TaRb2OF5 [I4, #79]; r²SCAN+rVV10; magnetic moment 0.00 μB per atom
Sn2Ni [Fm-3m, #225]; r²SCAN; volume 20.1 Å³/atom